Relaxed structures from a DFT study of these cases:
- an N vacancy with added 2 H near the interface of Al2O3 on GaN(0001)
- an N vacancy near the interface of Al2O3 on GaN(0001)

They can include metastable forms and reference structures, such as a clean host or a free molecule. Learned potentials proposed many of the starting structures, and made any amorphous part.

A periodic cell (Al52Ga75H6N74O79, charge +3), relaxed in r2SCAN:
286
Lattice="11.4785 0 0 -0.4415 11.47 0 -0.3313 -0.3754 23.6772" pbc="T T T"
N 2.521 4.009 0.05
N 7.84 5.504 0.033
N 0.791 10.086 0.032
N 8.726 2.462 0.126
N 10.935 4.788 0.132
N 6.52 0.17 0.218
N 0.32 1.693 0.205
N 4.741 6.269 0.165
N 1.678 7.075 0.237
N 6.953 8.557 0.155
N 3.896 9.368 0.184
N 10.032 7.843 0.291
N 9.143 10.888 0.269
Ga 2.163 2.198 0.642
Ga 7.325 3.749 0.635
Ga 5.149 1.483 0.651
Ga 10.457 3.015 0.749
Ga 4.307 4.472 0.712
Ga 1.228 5.254 0.733
Ga 2.538 10.626 0.726
Ga 8.28 0.715 0.808
Ga 9.547 6.024 0.762
Ga 6.542 6.758 0.758
Ga 3.479 7.58 0.793
Ga 0.33 8.361 0.811
Ga 5.657 9.828 0.811
Ga 10.954 11.32 0.756
Ga 8.67 9.09 0.87
N 2.124 2.203 2.637
N 8.265 0.666 2.748
N 5.179 1.442 2.666
N 7.354 3.753 2.65
N 4.305 4.5 2.693
N 1.237 5.285 2.707
N 9.579 6.044 2.728
N 6.522 6.795 2.731
N 3.437 7.571 2.746
N 2.531 10.623 2.711
N 10.943 11.348 2.711
N 10.481 2.975 2.793
N 0.341 8.333 2.762
N 8.712 9.098 2.805
N 5.638 9.854 2.76
Ga 0.393 1.642 3.238
Ga 10.938 4.83 3.242
Ga 3.434 0.93 3.319
Ga 8.614 2.463 3.257
Ga 5.613 3.218 3.316
Ga 2.557 3.982 3.269
Ga 7.82 5.507 3.343
Ga 4.76 6.279 3.335
Ga 1.679 7.076 3.336
Ga 6.489 0.174 3.354
Ga 10.043 7.822 3.374
Ga 6.948 8.572 3.392
Ga 3.866 9.361 3.356
Ga 0.792 10.106 3.389
Ga 9.169 10.882 3.377
N 0.34 1.668 5.247
N 6.506 0.179 5.32
N 3.395 0.947 5.314
N 8.661 2.454 5.26
Ga 10.452 2.956 5.256
N 5.623 3.22 5.3
N 2.545 3.993 5.26
N 10.936 4.779 5.284
N 7.85 5.508 5.31
N 4.759 6.289 5.302
N 1.662 7.057 5.328
N 10.059 7.802 5.34
N 6.967 8.588 5.345
N 3.86 9.356 5.324
N 9.185 10.885 5.339
N 0.777 10.104 5.352
Ga 1.236 5.268 5.733
Ga 8.281 0.663 5.947
Ga 5.171 1.44 5.934
Ga 2.068 2.23 5.871
Ga 4.316 4.51 5.914
Ga 6.532 6.798 5.939
Ga 3.444 7.564 5.935
Ga 11.382 -0.094 5.992
Ga 7.38 3.745 5.95
Ga 9.592 6.032 5.962
Ga 0.33 8.322 5.986
Ga 8.741 9.091 5.968
Ga 5.633 9.861 5.951
Ga 2.54 10.624 5.959
H 10.802 2.962 7.209
N 1.95 2.444 7.845
N 8.327 0.671 7.904
N 5.173 1.428 7.904
N 7.397 3.726 7.905
N 4.258 4.512 7.864
N 9.634 6.005 7.92
N 6.561 6.805 7.888
N 3.425 7.525 7.889
N 0.36 8.265 7.945
N 8.785 9.091 7.923
N 5.641 9.867 7.905
N 2.54 10.562 7.924
N -0.035 -0.095 7.958
H 2.92 2.197 8.049
N 10.575 2.959 8.196
Ga 5.597 3.233 8.529
Ga 2.437 4.26 8.544
Ga 4.798 6.284 8.495
Ga 6.998 8.608 8.528
Ga 3.898 9.28 8.55
Ga 6.574 0.174 8.563
Ga 8.694 2.438 8.584
Ga 7.836 5.516 8.581
Ga 1.695 7.051 8.622
Ga 10.064 7.79 8.612
Ga 9.219 10.871 8.6
Ga 10.847 4.797 8.739
Ga 0.794 10.044 8.65
Ga 3.707 0.59 8.773
Ga 0.401 1.596 8.766
N 5.633 3.249 10.439
N 4.795 6.316 10.408
N 6.501 0.244 10.5
N 8.753 2.447 10.504
N 2.588 3.992 10.485
N 7.826 5.53 10.531
N 6.998 8.666 10.452
N 3.861 9.366 10.479
N 9.236 10.885 10.538
N 3.423 0.892 10.596
N 10.883 4.753 10.642
N 1.706 7.024 10.577
N 10.071 7.746 10.552
N 0.804 9.999 10.599
N 0.375 1.613 10.695
Ga 7.399 3.722 11.078
Ga 4.385 4.559 11.084
Ga 1.24 5.226 11.087
Ga 6.52 6.871 11.098
Ga 3.512 7.578 11.111
Ga 8.775 9.109 11.124
Ga 5.644 9.916 11.09
Ga 8.294 0.656 11.211
Ga 5.195 1.522 11.223
Ga 2.15 2.223 11.234
Ga 10.482 2.908 11.216
Ga 9.521 6.041 11.347
Ga 0.33 8.224 11.3
Ga 2.532 10.553 11.285
Ga -0.503 11.243 11.365
H 8.3 0.576 12.739
O 6.596 7.406 12.845
O 7.321 3.36 12.881
O 4.785 4.781 12.911
O 1.128 5.041 12.888
O 3.896 7.514 12.897
O 9.087 8.961 12.938
O 5.317 10.021 12.885
O 4.792 1.942 12.96
O 1.864 2.477 13.044
O 10.404 3.009 13.115
O -0.238 10.699 13.133
O 2.548 10.805 13.121
O 9.031 6.133 13.167
O 0.23 7.836 13.173
Al 8.146 7.685 13.707
Al 5.61 3.313 13.774
Al 0.522 3.607 13.84
Al 5.305 8.407 13.836
Al 8.716 2.915 13.933
Al 4.056 6.072 13.929
Al 0.86 6.394 13.999
Al 4.155 10.923 13.984
Al 10.568 9.197 14.128
Al 1.138 11.108 14.373
Al 2.864 2.386 14.535
O 8.669 1.329 14.757
O 2.467 6.195 14.771
O -0.265 5.229 14.861
O 6.97 8.644 14.867
O 5.56 0.491 15.025
O 4.139 3.594 14.997
Al 9.356 5.747 14.959
O 4.266 9.439 14.992
O 5.101 6.872 15.069
O 9.643 7.64 15.117
O 3.086 0.713 15.197
O 0.447 0.762 15.242
O 6.683 2.987 15.226
O 8.98 4.038 15.209
O 0.701 9.568 15.247
O 9.443 10.266 15.241
Al 10.164 0.523 15.409
O 1.394 3.125 15.36
Al 7.046 1.183 15.613
O 7.543 5.969 15.677
Al 7.958 9.666 15.964
Al 6.506 7.339 16.153
Al 7.454 4.245 16.303
Al 4.525 0.855 16.519
Al 2.471 6.528 16.507
O 7.26 11.118 16.585
Al 0.644 2.025 16.67
Al 4.325 3.969 16.733
Al -0.11 5.156 16.671
Al 4.096 9.191 16.686
O 10.33 1.553 16.831
O 0.752 6.67 16.789
O 2.645 8.23 16.867
Al 0.958 8.969 16.895
O 9.757 5.85 16.981
Al 9.592 7.63 17.058
O 7.953 8.297 17.104
O 6.157 1.474 17.222
O 3.798 2.37 17.273
O 5.903 4.54 17.36
O 3.187 5.207 17.422
O 5.337 8.07 17.367
O 0.121 3.654 17.527
O 10.734 8.918 17.453
O 3.995 10.778 17.482
O 8.492 3.853 17.787
Al 7.125 0.38 18.102
Al 9.495 2.465 18.053
O 1.522 1.426 18.154
O 1.536 9.826 18.465
Al 9.05 5.378 18.721
O 8.479 1.189 18.783
Al 3.265 2.308 18.96
O 9.673 7.22 19.029
Al 5.067 7.683 19.076
Al 10.274 9.342 19.126
Al 1.538 -0.035 19.193
Al 5.874 4.64 19.189
O 5.905 10.799 19.271
O -0.63 11.053 19.3
Al 0.307 3.487 19.389
O 2.141 3.678 19.423
Al 2.91 5.333 19.382
O 4.631 6.015 19.422
O 1.638 6.645 19.429
O 8.687 10.142 19.399
Al 4.097 10.656 19.38
O 10.546 2.228 19.485
O 10.685 4.967 19.492
O 3.744 8.819 19.451
O 3.389 0.595 19.61
Al 9.866 0.524 19.694
O 4.801 3.265 19.66
O 7.512 5.215 19.713
Al 1.935 8.449 19.651
Al -0.219 6.682 19.846
O 6.498 8.092 19.946
Al 7.111 9.686 19.869
O 0.098 8.514 20.095
O 1.576 -0.292 21.137
O 0.509 3.61 21.327
O 3.019 5.17 21.309
O 3.98 10.626 21.34
O 9.333 0.651 21.43
O 6.719 2.072 21.358
Al 5.225 2.932 21.522
O 5.785 4.763 21.537
O 2.031 8.633 21.477
O 3.404 2.283 21.556
O 8.939 3.861 21.591
Al 7.579 5.136 21.631
O 10.781 6.329 21.587
O 7.225 9.763 21.644
Al 3.16 0.455 21.655
O 8.011 6.92 21.736
Al 2.227 3.645 21.808
O 4.827 7.643 21.751
O 10.021 9.27 21.753
Al 0.471 9.585 21.753
Al 8.336 2.137 21.895
Al 10.586 4.524 21.894
Al 6.623 8.072 21.882
Al 4.469 5.901 21.971
Al 3.658 9.002 21.995
Al 9.614 7.539 22.136
Al 8.754 10.482 22.119
H 6.211 -0.241 22.872
H -0.056 1.312 22.859
H 1.352 6.747 22.894
N 3.085 0.507 23.645
N 5.245 2.86 23.645

A periodic cell (Al52Ga75H6N74O79, charge +3), relaxed in r2SCAN:
286
Lattice="11.4785 0 0 -0.4415 11.47 0 -0.3313 -0.3754 23.6772" pbc="T T T"
N 7.837 5.501 0.033
N 0.788 10.08 0.031
N 8.726 2.455 0.117
N 2.52 4.002 0.053
N 10.936 4.783 0.133
N 6.95 8.555 0.149
N 6.518 0.165 0.212
N 0.323 1.685 0.2
N 4.734 6.263 0.163
N 1.675 7.067 0.238
N 3.893 9.362 0.183
N 10.031 7.838 0.291
N 9.144 10.883 0.266
Ga 5.147 1.479 0.648
Ga 2.162 2.192 0.649
Ga 7.323 3.74 0.622
Ga 10.458 3.003 0.742
Ga 4.301 4.467 0.72
Ga 1.23 5.245 0.74
Ga 6.533 6.756 0.748
Ga 2.536 10.622 0.724
Ga 8.278 0.71 0.801
Ga 9.546 6.017 0.757
Ga 3.474 7.575 0.795
Ga 0.331 8.356 0.809
Ga 5.654 9.824 0.807
Ga 10.953 11.316 0.758
Ga 8.666 9.086 0.864
N 2.124 2.197 2.641
N 7.35 3.738 2.636
N 8.262 0.66 2.74
N 5.176 1.436 2.658
N 4.292 4.493 2.705
N 1.241 5.271 2.712
N 9.575 6.034 2.732
N 6.506 6.795 2.722
N 3.426 7.565 2.749
N 2.528 10.618 2.707
N 10.942 11.345 2.715
N 10.485 2.958 2.783
N 0.341 8.325 2.763
N 8.706 9.095 2.8
N 5.631 9.849 2.756
Ga 8.619 2.455 3.247
Ga 10.942 4.809 3.224
Ga 6.486 0.171 3.348
Ga 3.434 0.924 3.324
Ga 0.402 1.635 3.257
Ga 5.608 3.21 3.309
Ga 2.549 3.964 3.305
Ga 7.797 5.497 3.3
Ga 4.746 6.275 3.337
Ga 1.672 7.059 3.349
Ga 10.041 7.823 3.354
Ga 6.94 8.571 3.385
Ga 3.858 9.356 3.356
Ga 0.791 10.102 3.387
Ga 9.166 10.88 3.375
N 8.664 2.448 5.249
N 6.507 0.176 5.309
N 3.408 0.933 5.3
N 0.359 1.665 5.272
Ga 10.458 2.938 5.271
N 5.622 3.221 5.287
N 2.53 3.965 5.31
N 10.931 4.764 5.258
N 7.8 5.5 5.275
N 4.741 6.287 5.308
N 1.645 7.038 5.346
N 10.046 7.791 5.334
N 6.96 8.587 5.341
N 3.852 9.348 5.322
N 0.77 10.1 5.348
N 9.181 10.879 5.338
Ga 1.223 5.245 5.798
Ga 9.544 5.995 5.794
Ga 8.274 0.659 5.948
Ga 5.177 1.439 5.936
Ga 7.377 3.732 5.926
Ga 4.311 4.501 5.914
Ga 6.508 6.806 5.927
Ga 3.428 7.566 5.947
Ga 5.622 9.866 5.947
Ga 2.099 2.186 5.975
Ga 0.325 8.328 5.973
Ga 8.731 9.09 5.963
Ga 2.539 10.624 5.968
Ga 10.935 11.373 5.999
H 10.865 2.88 7.207
H 10.585 6.545 7.484
N 8.309 0.693 7.901
N 5.191 1.462 7.885
N 2.092 2.203 7.943
N 7.459 3.767 7.88
N 4.297 4.519 7.865
N 9.789 6.011 7.863
N 6.566 6.821 7.879
N 3.412 7.555 7.903
N 8.759 9.115 7.924
N 5.631 9.882 7.897
N 2.537 10.63 7.921
N -0.062 -0.102 7.962
N 0.33 8.281 7.95
N 10.603 2.945 8.184
Ga 5.651 3.237 8.504
Ga 4.778 6.303 8.5
Ga 6.972 8.635 8.531
Ga 6.521 0.205 8.555
Ga 3.454 0.926 8.596
Ga 8.731 2.452 8.572
Ga 2.611 3.935 8.597
Ga 7.804 5.535 8.576
Ga 1.693 7.101 8.647
Ga 3.871 9.372 8.551
Ga 0.815 10.086 8.638
Ga 9.194 10.91 8.605
Ga 11.083 4.75 8.7
Ga 10.048 7.962 8.731
Ga 0.431 1.582 8.769
N 5.667 3.27 10.414
N 4.814 6.326 10.41
N 6.513 0.255 10.49
N 3.424 0.93 10.539
N 8.772 2.461 10.489
N 2.625 3.976 10.526
N 7.868 5.551 10.5
N 7.004 8.678 10.453
N 3.868 9.379 10.478
N 9.235 10.895 10.543
N 10.919 4.754 10.617
N 1.719 7.031 10.585
N 10.082 7.777 10.607
N 0.818 10.014 10.591
N 0.385 1.616 10.708
Ga 7.424 3.728 11.067
Ga 4.422 4.565 11.091
Ga 1.272 5.223 11.083
Ga 6.54 6.885 11.092
Ga 3.532 7.598 11.11
Ga 5.644 9.936 11.077
Ga 8.291 0.678 11.201
Ga 5.183 1.527 11.167
Ga 10.501 2.915 11.205
Ga 8.758 9.142 11.165
Ga 2.559 10.616 11.231
Ga 2.17 2.2 11.277
Ga 9.563 6.032 11.335
Ga 0.366 8.254 11.329
Ga -0.496 11.254 11.36
H 8.312 0.613 12.729
O 6.617 7.395 12.843
O 4.826 1.948 12.917
O 7.339 3.39 12.872
O 4.801 4.787 12.916
O 1.138 5.044 12.886
O 3.909 7.51 12.895
O 5.345 10.008 12.88
O 9.086 8.972 12.962
O 1.856 2.478 13.08
O 10.404 3.018 13.106
O -0.231 10.695 13.125
O 2.565 10.838 13.095
O 9.054 6.13 13.152
O 0.245 7.846 13.189
Al 8.161 7.674 13.714
Al 5.615 3.308 13.756
Al 0.513 3.614 13.843
Al 5.32 8.397 13.832
Al 8.72 2.912 13.923
Al 4.059 6.07 13.933
Al 0.867 6.391 14.003
Al 4.173 10.908 13.954
Al 10.58 9.206 14.135
Al 1.149 11.136 14.354
Al 2.837 2.406 14.579
O 8.665 1.325 14.751
O -0.268 5.222 14.848
O 2.471 6.199 14.776
O 6.977 8.635 14.867
O 5.543 0.493 15.009
O 4.137 3.596 14.993
Al 9.361 5.736 14.951
O 4.267 9.433 14.978
O 5.111 6.869 15.065
O 9.657 7.63 15.114
O 3.057 0.731 15.216
O 0.432 0.784 15.213
O 6.685 2.984 15.212
O 8.991 4.025 15.209
O 0.713 9.604 15.248
O 9.45 10.258 15.251
Al 10.155 0.517 15.4
O 1.37 3.152 15.389
Al 7.036 1.177 15.6
O 7.55 5.96 15.656
Al 7.961 9.658 15.968
Al 6.515 7.33 16.149
Al 7.462 4.236 16.296
Al 4.513 0.849 16.508
Al 2.458 6.517 16.518
O 7.25 11.11 16.575
Al 0.625 2.006 16.672
Al 4.336 3.968 16.73
Al -0.122 5.111 16.661
Al 4.091 9.18 16.672
O 10.323 1.505 16.847
O 0.752 6.599 16.815
O 2.625 8.23 16.861
Al 0.974 9.038 16.901
O 9.753 5.836 16.976
Al 9.613 7.618 17.051
O 7.968 8.282 17.099
O 6.148 1.468 17.208
O 3.796 2.371 17.267
O 5.914 4.54 17.355
O 3.204 5.206 17.424
O 5.337 8.064 17.359
O 10.755 8.909 17.449
O 0.056 3.612 17.537
O 3.988 10.769 17.47
O 8.492 3.842 17.785
Al 7.124 0.382 18.093
O 1.518 1.417 18.149
Al 9.513 2.464 18.052
O 1.548 9.843 18.475
Al 9.053 5.371 18.715
O 8.475 1.19 18.778
Al 3.262 2.309 18.953
O 9.685 7.218 19.021
Al 5.067 7.68 19.07
Al 10.271 9.327 19.123
Al 1.532 -0.029 19.206
Al 5.877 4.64 19.185
O 5.9 10.799 19.262
O -0.633 11.04 19.303
Al 0.299 3.475 19.399
O 2.13 3.676 19.404
Al 2.914 5.325 19.379
O 4.635 6.013 19.424
O 1.647 6.642 19.436
O 3.744 8.814 19.443
O 8.682 10.133 19.385
Al 4.09 10.653 19.369
O 10.543 2.213 19.502
O 10.684 4.961 19.498
O 3.389 0.598 19.608
Al 9.858 0.511 19.686
O 4.796 3.268 19.654
O 7.515 5.213 19.709
Al 1.938 8.445 19.65
Al -0.21 6.675 19.84
O 6.497 8.092 19.941
Al 7.106 9.688 19.864
O 0.104 8.511 20.09
O 1.574 -0.289 21.14
O 0.512 3.606 21.33
O 3.021 5.157 21.306
O 3.978 10.622 21.334
O 9.325 0.64 21.424
O 6.717 2.076 21.354
Al 5.221 2.933 21.518
O 5.787 4.762 21.535
O 2.031 8.634 21.476
O 3.403 2.281 21.554
O 8.94 3.859 21.591
Al 7.58 5.133 21.626
O 10.785 6.327 21.585
O 7.224 9.76 21.639
Al 3.161 0.453 21.655
O 8.011 6.917 21.733
O 4.826 7.64 21.75
O 10.02 9.264 21.747
Al 2.227 3.64 21.818
Al 0.47 9.582 21.75
Al 8.337 2.132 21.885
Al 10.588 4.522 21.893
Al 6.622 8.069 21.875
Al 4.466 5.897 21.968
Al 3.659 8.999 21.994
Al 9.616 7.534 22.134
Al 8.753 10.476 22.117
H 6.208 -0.246 22.866
H -0.047 1.3 22.854
H 1.347 6.735 22.895
N 3.083 0.503 23.643
N 5.24 2.858 23.643

A periodic cell (Al52Ga75H6N74O79, charge +2, net moment 1 μB), relaxed in r2SCAN:
286
Lattice="11.4785 0 0 -0.4415 11.47 0 -0.3313 -0.3754 23.6772" pbc="T T T"
N 2.534 4 0.048
N 7.853 5.499 0.023
N 0.799 10.078 0.023
N 8.739 2.455 0.111
N 10.947 4.782 0.12
N 4.753 6.265 0.149
N 6.965 8.551 0.146
N 6.534 0.163 0.209
N 0.33 1.682 0.185
N 1.691 7.067 0.225
N 3.909 9.361 0.177
N 10.045 7.836 0.282
N 9.154 10.878 0.266
Ga 5.162 1.477 0.645
Ga 2.171 2.184 0.635
Ga 7.342 3.742 0.63
Ga 10.473 3.006 0.747
Ga 4.321 4.468 0.708
Ga 1.239 5.247 0.736
Ga 2.548 10.618 0.722
Ga 8.294 0.711 0.806
Ga 9.563 6.014 0.763
Ga 6.553 6.751 0.754
Ga 3.489 7.572 0.791
Ga 0.344 8.351 0.811
Ga 5.669 9.821 0.81
Ga 10.965 11.314 0.757
Ga 8.682 9.079 0.871
N 5.196 1.437 2.649
N 2.14 2.181 2.61
N 7.379 3.745 2.639
N 8.282 0.662 2.741
N 4.326 4.494 2.675
N 1.259 5.266 2.689
N 9.603 6.032 2.721
N 6.539 6.786 2.723
N 3.45 7.561 2.737
N 2.545 10.612 2.698
N 10.959 11.339 2.707
N 10.505 2.963 2.77
N 0.36 8.318 2.756
N 8.728 9.088 2.802
N 5.651 9.846 2.754
Ga 0.416 1.634 3.245
Ga 6.504 0.17 3.349
Ga 3.45 0.92 3.314
Ga 8.646 2.459 3.257
Ga 5.634 3.214 3.305
Ga 2.575 3.956 3.262
Ga 10.968 4.818 3.259
Ga 7.843 5.502 3.341
Ga 4.772 6.273 3.331
Ga 1.693 7.046 3.352
Ga 10.063 7.809 3.375
Ga 6.961 8.565 3.392
Ga 3.875 9.35 3.356
Ga 0.808 10.092 3.389
Ga 9.184 10.875 3.377
N 0.375 1.655 5.249
N 2.596 3.925 5.208
N 6.523 0.175 5.306
N 3.43 0.92 5.286
N 8.692 2.448 5.254
Ga 10.489 2.947 5.279
N 5.659 3.221 5.279
N 10.97 4.767 5.263
N 7.876 5.511 5.305
N 4.774 6.289 5.298
N 1.678 7.023 5.315
N 10.078 7.793 5.338
N 6.98 8.584 5.341
N 3.87 9.346 5.319
N 0.789 10.09 5.346
N 9.197 10.877 5.334
Ga 8.292 0.659 5.946
Ga 5.192 1.443 5.928
Ga 2.118 2.184 5.929
Ga 7.409 3.745 5.938
Ga 4.335 4.499 5.881
Ga 1.292 5.209 5.868
Ga 6.549 6.793 5.936
Ga 3.441 7.558 5.934
Ga 5.641 9.861 5.944
Ga 9.635 6.013 5.957
Ga 0.362 8.296 5.974
Ga 8.758 9.082 5.965
Ga 2.553 10.62 5.968
Ga -0.525 11.368 5.99
H 10.804 3.021 7.219
N 8.308 0.676 7.898
N 5.172 1.466 7.877
N 2.065 2.285 7.921
N 7.406 3.746 7.889
N 4.226 4.542 7.856
N 9.675 6.001 7.924
N 6.566 6.809 7.885
N 3.427 7.579 7.898
N 0.372 8.274 7.945
N 8.789 9.088 7.92
N 5.642 9.883 7.893
N 2.534 10.664 7.923
N -0.056 -0.087 7.955
Ga 2.287 4.239 8.118
N 10.562 2.971 8.201
Ga 6.512 0.21 8.541
Ga 5.586 3.255 8.485
Ga 4.782 6.308 8.482
Ga 6.993 8.622 8.512
Ga 3.877 9.399 8.541
Ga 3.42 0.992 8.577
Ga 8.687 2.441 8.568
Ga 7.857 5.524 8.568
Ga 10.078 7.794 8.61
Ga 0.809 10.085 8.625
Ga 9.205 10.881 8.587
Ga 0.418 1.623 8.735
Ga 1.731 7.145 8.678
Ga 10.891 4.793 8.77
N 5.674 3.262 10.399
N 4.816 6.348 10.4
N 7.008 8.684 10.439
N 6.501 0.256 10.48
N 3.413 0.925 10.527
N 8.761 2.444 10.491
N 7.835 5.541 10.525
N 3.868 9.38 10.475
N 9.232 10.892 10.528
N 1.718 7.052 10.613
N 10.084 7.753 10.559
N 0.812 10.017 10.586
N 0.373 1.623 10.695
N 10.855 4.747 10.675
Ga 1.206 5.248 11.037
Ga 7.425 3.72 11.064
N 2.686 3.989 11.066
Ga 4.521 4.598 11.087
Ga 6.544 6.898 11.079
Ga 3.532 7.602 11.116
Ga 8.783 9.12 11.111
Ga 5.649 9.936 11.064
Ga 8.283 0.661 11.192
Ga 5.173 1.53 11.151
Ga 10.477 2.899 11.22
Ga 2.556 10.607 11.217
Ga 2.144 2.115 11.322
Ga 0.335 8.258 11.313
Ga -0.508 11.251 11.338
Ga 9.521 6.049 11.352
H 2.66 4.064 12.093
H 8.307 0.586 12.722
O 6.606 7.42 12.836
O 4.825 1.94 12.905
O 7.324 3.365 12.873
O 4.852 4.809 12.947
O 1.04 5.043 12.882
O 3.909 7.517 12.901
O 9.094 8.972 12.933
O 5.344 10.016 12.872
O 1.792 2.413 13.146
O 10.372 2.989 13.125
O -0.239 10.714 13.117
O 2.561 10.863 13.09
O 9.02 6.141 13.173
O 0.228 7.858 13.194
Al 8.153 7.698 13.698
Al 5.603 3.299 13.756
Al 5.318 8.408 13.825
Al 8.695 2.906 13.928
Al 0.457 3.611 13.863
Al 4.063 6.083 13.94
Al 4.174 10.913 13.935
Al 0.83 6.388 13.998
Al 10.575 9.216 14.114
Al 1.134 11.161 14.34
Al 2.779 2.409 14.644
O 8.638 1.324 14.761
O 2.45 6.194 14.761
O -0.309 5.224 14.86
O 6.975 8.642 14.869
O 5.517 0.499 15.014
O 4.1 3.589 14.994
Al 9.327 5.743 14.959
O 4.26 9.441 14.97
O 5.1 6.887 15.077
O 9.647 7.636 15.12
O 0.405 0.797 15.212
O 6.656 2.985 15.225
O 8.967 4.023 15.214
O 0.708 9.634 15.244
O 9.438 10.257 15.239
O 3.02 0.736 15.251
Al 10.131 0.514 15.396
O 1.319 3.179 15.431
Al 7.012 1.176 15.608
O 7.53 5.956 15.678
Al 7.957 9.66 15.972
Al 6.51 7.337 16.152
Al 7.447 4.231 16.309
Al 4.491 0.842 16.514
Al 2.434 6.504 16.51
O 7.238 11.11 16.577
Al 0.587 1.983 16.686
Al 4.334 3.966 16.73
Al -0.155 5.075 16.663
Al 4.076 9.169 16.661
O 2.596 8.227 16.843
O 10.296 1.459 16.868
O 0.746 6.528 16.856
Al 0.977 9.097 16.9
O 9.732 5.838 16.985
Al 9.618 7.624 17.044
O 7.968 8.286 17.103
O 6.13 1.458 17.217
O 3.785 2.373 17.27
O 5.907 4.53 17.367
O 3.215 5.214 17.418
O 5.329 8.07 17.359
O 10.767 8.911 17.448
O -0.031 3.571 17.55
O 3.975 10.758 17.465
O 8.484 3.837 17.793
Al 7.124 0.387 18.098
Al 9.528 2.473 18.06
O 1.497 1.412 18.152
O 1.556 9.859 18.478
Al 9.049 5.374 18.714
O 8.469 1.2 18.787
Al 3.272 2.318 18.965
O 9.693 7.236 19.023
Al 5.068 7.681 19.069
Al 10.265 9.312 19.13
Al 1.525 -0.023 19.217
Al 5.879 4.641 19.197
O 5.896 10.797 19.258
O -0.637 11.028 19.313
Al 0.293 3.469 19.408
O 2.122 3.683 19.374
Al 2.916 5.327 19.371
O 4.637 6.015 19.424
O 1.657 6.646 19.442
O 3.742 8.812 19.432
O 8.675 10.133 19.366
Al 4.085 10.652 19.36
O 10.542 2.202 19.524
O 10.686 4.965 19.49
O 3.389 0.602 19.6
Al 1.942 8.447 19.649
Al 9.851 0.503 19.683
O 4.796 3.268 19.656
O 7.518 5.222 19.708
Al -0.2 6.676 19.832
O 6.501 8.091 19.934
Al 7.104 9.688 19.86
O 0.115 8.512 20.087
O 1.578 -0.285 21.139
O 6.728 2.077 21.34
O 0.522 3.613 21.323
O 3.031 5.151 21.297
O 3.982 10.621 21.321
O 9.323 0.631 21.421
O 3.403 2.282 21.541
Al 5.232 2.93 21.526
O 5.795 4.762 21.521
O 2.041 8.64 21.471
O 8.949 3.858 21.58
Al 7.59 5.133 21.632
O 10.793 6.327 21.576
O 7.228 9.759 21.633
Al 3.169 0.452 21.654
O 8.02 6.919 21.725
O 4.833 7.642 21.738
O 10.022 9.263 21.732
Al 0.476 9.583 21.749
Al 2.234 3.642 21.827
Al 8.345 2.131 21.882
Al 10.595 4.524 21.895
Al 6.631 8.068 21.876
Al 4.475 5.898 21.959
Al 3.667 9.002 21.994
Al 9.625 7.532 22.131
Al 8.757 10.471 22.121
H -0.05 1.294 22.84
H 6.228 -0.25 22.864
H 1.362 6.739 22.882
N 3.1 0.498 23.631
N 5.258 2.855 23.629
